DD-PBE0 predicts that hydrogen interstitial (H_i) in amorphous In-Zn oxide with In:Zn = 2:1 (simulation cell of 168 atoms, sample ID 2, Fermi level at the conduction band bottom, energies vs. ½H$_{2}$) (remark: a learned potential made the glass; not checked against measurements; includes a lasting rearrangement of the glass) has a formation energy at the most stable site (charge -1, as a hydroxyl beside two trapped electrons) of -0.18 eV.
r2SCAN with spin–orbit coupling gives Sc$_{5}$Rh$_{2}$In$_{4}$ (space group #55) (r2SCAN-relaxed structure, c < a < b) a ballistic conductance per area (across the (111) plane) of 0.407 ×10¹⁵ S/m².
r2SCAN+rVV10 predicts that a freestanding (100)-oriented rutile SnO$_{2}$ (P42/mnm) film 10 cation layers thick (no adsorbates) (remark: not checked against measurements; the k-mesh can miss a band edge) has an ionisation energy (mean of both faces) of 8.39 eV, an electron affinity (mean of both faces) of 6.46 eV and a theoretical band gap (counting any surface states) of 1.9 eV.
DD-RSH-CAM gives substitutional La on the Zr site in HfZrO$_{4}$ (space group #4) (ordered alloy) (remark: this method missed its lab check) a lowest stable charge of -1 e.